Calculated properties

IrF6 adsorbed on Ir(211) precovered with 6.4 CH3 per nm², 1.09 nm² cell by r2SCAN+rVV10//rev-vdW-DF2 (remark: the same calculation in rev-vdW-DF2 missed its lab check on clean surfaces; an adsorbed state may be short-lived; it binds differently on the clean surface) -> change in adsorption energy from the clean surface (positive if weaker) 0.49 eV
amorphous multicomponent oxide with In, Ga and Zn cations in a mole ratio of 2:1:3, Zn atom (with a share of the trapped electrons; neighbours O at 1.95 and 2.04 Å; H at 1.74 Å; nearest metal In at 2.57 Å; 1.15 Å from the defect) at an O vacancy holding one H (charge -1; as H on metal; the missing O was bonded to 1 In and 2 Zn; nearest metals Zn at 1.2 Å, In at 1.8 Å, Zn at 2.0 Å, Zn at 3.2 Å and Zn at 3.3 Å) by HSE06 on r2SCAN geometries (remark: such values missed their lab check; a learned potential made the glass; it may ionize in a larger cell; metals trap two of the electrons, and in HSE06 such forms are almost never as stable as charge +1) -> quadrupole coupling C_Q of ⁶⁷Zn -18.1 MHz, field-gradient asymmetry η 0.26
unsupported (110) nanosheet comprising 8 cationic layers of m-Hf0.5Zr0.5O2 (P21/c), alternating Hf and Zr planes, 3 NH3 adsorbed per 38 Å² cell on each surface by r2SCAN+rVV10 (remark: not checked against measurements; some molecules are loosely bound and turn easily; sensitive to the arrangement of H) -> spacing between cation layers 1 and 2 (counted from the face with the higher vacuum level) 1.439 Å, spacing between cation layers 2 and 3 (counted from the face with the higher vacuum level) 2.150 Å, spacing between cation layers 3 and 4 (counted from the face with the higher vacuum level) 1.492 Å, spacing between cation layers 4 and 5 (counted from the face with the higher vacuum level) 2.126 Å, spacing between cation layers 5 and 6 (counted from the face with the higher vacuum level) 1.491 Å, spacing between cation layers 6 and 7 (counted from the face with the higher vacuum level) 2.148 Å
amorphous HfO2 on amorphous In2O3, O atom (bonded to 1 H at 1.01 Å and 3 In at 2.18 to 2.28 Å; bonded to the added H; 3.8 Å into the amorphous In2O3 from the interface) at an In vacancy with added 3 H (charge 0; 3.4 Å into the amorphous In2O3 from the interface) in a stack by HSE06 ΔSCF (remark: atoms' shifts narrowly missed their lab check; one small model of the interface; includes a wider rearrangement of the stack) -> core-level O 1s binding-energy shift (relative to the same atom without the defect) 1.77 eV
AlN:S (P63mc, [S] = 1.3×10²¹ cm⁻³, 2.78% of N sites), periodic array of neutral dopants, undoped r2SCAN lattice, site symmetry m, no SOC by HSE06 on r2SCAN geometries (remark: not checked against measurements) -> shift on doping of the lowest level into which the conduction band edge splits (majority spin) -1.526 eV, spectral weight of the lowest level into which the conduction band edge splits (majority spin) 15 %, shift on doping of the second-lowest level into which the conduction band edge splits (majority spin) 0.091 eV, spectral weight of the second-lowest level into which the conduction band edge splits (majority spin) 76 %
reconstructed, F-bearing fluorinated wurtzite ZnO(10-10) after substitution of F for O (3.0 O sites per nm², 2 F per site), reaction O(surface) + F2(g) → 2 F(surface) + 1/2 O2(g), lateral cell area of 1.34 nm² by RPBE//r2SCAN+rVV10 (remark: not checked against measurements; a rebuilt layer, which a real surface needn't reach) -> mean reaction energy (from zero up to this coverage) -3.30 eV
cubic ordered Ga0.875Al0.125As in F-43m, cubic, beryllium-on-gallium substitution (BeGa), chemically ordered alloy, 4a site, 4 As neighbors, mean bond length 2.46 Å, elemental reservoirs by r2SCAN with HSE06 band edges (remark: not checked against measurements) -> formation energy with Fermi level in mid gap 0.32 eV, most stable charge with Fermi level in mid gap -1 e
the aqueous cleavage of the In-As bond of In(OH)2(H2O)-AsH2 (a cluster model of InAs) by HF, 2 further explicit waters, etchant at 1 mol/L, a path on which the metal first binds the new group by ωB97M-V/SMD//B3LYP-D4 (remark: this method missed its lab check; includes the metal's uptake of water; the metal may hold too few waters) -> electronic energy of the reactant complex relative to the separated reactants -86.5 kJ/mol, electronic energy of the first transition state relative to the separated reactants (In-F forms) -66.1 kJ/mol, electronic energy of the first intermediate relative to the separated reactants (with the bond whole and a new group other than water on the metal) -98.3 kJ/mol, electronic energy of the second transition state relative to the separated reactants (2 H transfers) 15.7 kJ/mol, electronic energy of the second intermediate relative to the separated reactants (with the bond whole and a new group other than water on the metal) -35.1 kJ/mol, electronic energy of the third transition state relative to the separated reactants (In-As breaks) -28.3 kJ/mol
germanium-I, arsenic substitutional neighboring a carbon substitutional (AsGe–CGe), total magnetic moment 1 μB for q = 0 and 0 μB for q = -1 by DD-r2SCAN (remark: the pair isn't bound at some charges; such values missed their lab check) -> emission width at 0 K (hole capture at charge -1) 0.13 eV
clean hexagonal La2O3(0001) surface, reaction La* + 3 HCl(g) + pyridine(g) → La vacancy holding 3 H + LaCl3(py)(g) (py = pyridine) at a top La atom (originally bonded to 6 O), lateral cell area of 1.20 nm² by r2SCAN+rVV10 (remark: not checked against measurements) -> overall reaction energy per atom removed -2.39 eV
W(CH3)6 adsorbate on a tetragonal WSi2(112) slab with Si termination and a pre-existing Cl adlayer of 6.4 atoms nm⁻², simulation cell of 1.24 nm² in the surface plane by rev-vdW-DF2 (remark: the surface itself rearranges; an adsorbed state may be short-lived; only a state on top of the layer, and a chemisorbed one may have been missed; the layer has a lower arrangement that the search missed; may include a further rebuilding of the surface) -> longest W-C bond length within the adsorbate 2.19 Å
the reaction Al(EtCp)I2* → AlI2* + (EtCp)* on Al/Ir-terminated IrAl(110) by harmonic transition-state theory on r2SCAN+rVV10//rev-vdW-DF2 (remark: the same calculation in rev-vdW-DF2 missed its lab check on barriers; further bonds break past the saddle) -> log10 of the backward rate constant in s⁻¹ (300 °C, per site at unit coverages) 7.6
hexagonal AlTi2C in P63/mmc, hexagonal, tungsten diffusion by exchange with a vacancy, W substituting for Al together with an Al vacancy as the initial state, whose lowest-energy solute-vacancy complex places W on an Ti site by RPBE on r2SCAN geometries (remark: not checked against measurements; activation energies built on it missed their lab check) -> migration barrier (within the (001) plane) 1.29 eV, top of the highest hop in which the guest moves (above the lowest guest-vacancy pair) 1.28 eV
amorphous HfSiO4, reaction Si-O + HCl → Si-Cl + H-O of one molecule with one Si-O bond, at one 1.62 Å bond picked as typical, with the attacked Si bonded to 4 O, and the leaving O to 2 Si at an angle of 138° to the bond, at the transition state by r2SCAN+rVV10 (remark: a learned potential made the glass; other bonds change too; the attacked bond doesn't fully break) -> distance from the attacked Si to the leaving O 1.81 Å, distance from the attacked Si to the molecule's Cl 2.50 Å, distance from the molecule's Cl to the transferred H 1.92 Å, distance from the leaving O to the transferred H 1.01 Å
TaN(001)/amorphous HfO2/TaN(001) with an excess of 4.8 O atoms nm⁻², Ta atom (bonded to 1 H at 1.78 Å, 2 O at 2.03 to 2.10 Å and 5 N at 2.25 to 2.44 Å; bonded to the added H; 0.5 Å outside the electrode's outer plane) at interstitial H (1.8 Å into the amorphous HfO2 from the electrode's outer plane) in a stack by r2SCAN ΔSCF (remark: atoms' shifts narrowly missed their lab check; one small model of the interface; the stack has a lower, rebuilt form) -> core-level Ta 4f binding-energy shift (relative to the same atom without the defect) -0.11 eV
Ta–O bond cleavage in TaO(OH)2-OTaO(OH)2 (a cluster model of Ta2O5) by H3PO4 in aqueous solution, etchant at 1 mol/L, no additional explicit waters, path with prior binding of the new group to the metal by r2SCAN-D4/SMD//B3LYP-D4 (remark: this method missed its lab check; the metal has fewer neighbors than in many solids, so may react far more easily than its film; the metal may hold too few waters; ωB97M-V's barriers on metals are below measured ones; forms with a further bridge, which can be much lower, were left out) -> Gibbs energy barrier at 25 °C (largest rise from the reactants or any minimum reached first) 61.6 kJ/mol, log10 of the Eyring rate per bond in s⁻¹ (25 °C, 1 mol/L of etchant) 2.0
hexagonal hafnium diboride in P6/mmm, hexagonal, osmium-on-hafnium substitution (OsHf) by r2SCAN meta-GGA (remark: not checked against measurements; may not be converged with the cell's size) -> solution energy (against bulk Os and bulk Hf) 5.50 eV
clean TiN(100), ordered monolayer of the thiol C12H23F3S (R-SH → RS* + ½ H2, R = 12,12,12-trifluorododecyl), packing density 4.48 molecules/nm², 2 per supercell by BEEF-vdW on rev-vdW-DF2 geometries (remark: not checked against measurements) -> reaction energy per molecule (from the uncoated surface and the gas, negative if favourable) -1.64 eV, work function of the uncoated surface 3.14 eV
bare Cu(100) slab, Si atom (in H8NSi3; bonded to 2 H and N, and to 4 Cu of the surface) of reacted trisilylamine (split into H8NSi3 (on Cu) and H (on Cu)), coverage = 0.99/nm2 by RPBE ΔSCF on r2SCAN+rVV10 geometries (remark: its lab check passed, but had no case like this; other products may be lower) -> core-level Si 2p3/2 binding energy (from the Fermi level, calibrated to one measured line) 100.41 eV
Al substituting for Mo at the coincidence interface of tetragonal MoSi2(110) with O-terminated α-quartz SiO2(0001), one solute atom per 1.59 nm², matched at 9:7 surface cells, rotated by 19°, SiO2 strained by 4.4% and 4% by r2SCAN meta-GGA (remark: this method missed its lab check; an idealized interface, with no sites tried inside the SiO2; the partner has distorted; the conductor would break within itself first; the fracture surfaces are metastable; the bare oxygen-rich face may have a lower form) -> Rice-Wang change in the work of separation per solute atom (negative if embrittling) (solute on the MoSi2 fracture surface) -0.47 eV, change in the work of separation per area (solute on the MoSi2 fracture surface) -0.05 J/m²
SiH adsorbed on Pt(111) by RPBE//rev-vdW-DF2 (remark: the same calculation in rev-vdW-DF2 missed its lab check) -> formation energy (against SiH4(g) and H2(g)) -1.81 eV
O vacancy in the vicinity of the a-Al2O3/a-ZrO2 interface, 5.2 Å into the amorphous Al2O3 from interface 1, total charge 0, reaction: the O vacancy + H2 → 2 H on its cations by r2SCAN + transition-state theory with a kT/h prefactor (remark: one path at one site in one model; not checked against measurements) -> log10 of the zero-point-corrected forward rate per second (at 125 °C) 7.3, log10 of the zero-point-corrected forward rate per second (at 400 °C) 9.8, log10 of the zero-point-corrected reverse rate per second (at 125 °C) -12.4, log10 of the zero-point-corrected reverse rate per second (at 400 °C) -1.8
pristine InP(110), surface In atom (bonded to 3 P, and to S of the adsorbate; 0.2 Å below the adsorbate-free surface's top heavy atom) beside the adsorbed product of the step H2S → SH* + H* (H2S dissociates at a bond to H), coverage = 0.68/nm2 by r2SCAN+rVV10 (remark: the product may have lower forms) -> shortest bond length In-P 2.53 Å, longest bond length In-P 2.65 Å, bond length In-S (to the adsorbate) 2.43 Å
gaseous RhMe3, name: trimethylrhodium by binary-encounter-Bethe (BEB) theory on G0W0 levels//ωB97X-D3(BJ) (remark: not checked against measurements) -> peak total electron-impact ionization cross section 18.1 Å², electron energy at the peak of the ionization cross section 70 eV